We ran r²SCAN on HSE06 geometries on the Al_Si-V_C complex in 3C-SiC (3C polytype, charge 0, spin 1/2, about Cs symmetry, nucleus: C with 4 Si at 1.88 to 1.90 Å, 1.9 Å from the atom with the most spin) (remark: in a test radical the isotropic part was over 25% off the all-electron value) and found that its isotropic ¹³C hyperfine coupling constant is 16.5 MHz and its ¹³C anisotropic hyperfine parameter b (A∥ = a + 2b) is 2.01 MHz. When the As_C-Be_C complex in diamond (C) (charge 0, spin 1/2, about C3v symmetry, nucleus: C with 3 C at 1.51 to 1.54 Å and 1 Be at 1.62 Å, 2.49 Å from the atom with the most spin, mean of 3 alike) is calculated with r²SCAN on HSE06 geometries (remark: in a test radical the isotropic part was over 25% off the all-electron value), the isotropic ¹³C hyperfine coupling constant is 37.6 MHz and the ¹³C anisotropic hyperfine parameter b (A∥ = a + 2b) is 13.8 MHz. We ran DD-PBE0 on HSE06 geometries on the C_N-Mg_B complex in c-BN (charge -1, spin 1/2, about C3v symmetry, nucleus: C with 3 B at 1.54 Å and 1 Mg at 1.88 Å, part of the defect and with the most spin) and found that its isotropic ¹³C hyperfine coupling constant is 73.3 MHz, its ¹³C anisotropic hyperfine parameter b (A∥ = a + 2b) is 70.9 MHz and its net spin within the atom's Voronoi cell is 0.636 electrons. When the C_N-Li_Al complex in AlN (charge 0, spin 1/2, about Cs symmetry, nucleus: C with 1 N at 1.55 Å and 4 Al at 1.90 to 2.27 Å, part of the defect and with the most spin) is calculated with PBEsol on HSE06 geometries (remark: this charge is never the stable one), the isotropic ¹³C hyperfine coupling constant is 38.0 MHz, the ¹³C anisotropic hyperfine parameter b (A∥ = a + 2b) is 48.4 MHz and the net spin within the atom's Voronoi cell is 0.520 electrons. We ran DD-PBE0 on HSE06 geometries on the C_Al-Zn_Al complex in corundum (Al2O3) (charge +1, spin 1/2, about C1 symmetry, nucleus: C with 3 O at 1.28 to 1.30 Å, part of the defect, 2.83 Å from the atom with the most spin) and found that its isotropic ¹³C hyperfine coupling constant is -0.11 MHz, its ¹³C anisotropic hyperfine parameter b (A∥ = a + 2b) is 0.83 MHz and its net spin within the atom's Voronoi cell is 0.000 electrons. When the C_O-Ca_Hf complex in monoclinic HfO2 (P21/c, no. 14) (charge -1, spin 1/2, on the O site with 3 Hf at a mean 2.08 Å, about C1 symmetry, nucleus: C with 1 O at 1.47 Å and 2 Hf at 2.14 to 2.22 Å, part of the defect and with the most spin) is calculated with PBEsol on HSE06 geometries, the isotropic ¹³C hyperfine coupling constant is 62.2 MHz, the ¹³C anisotropic hyperfine parameter b (A∥ = a + 2b) is 57.9 MHz and the net spin within the atom's Voronoi cell is 0.655 electrons.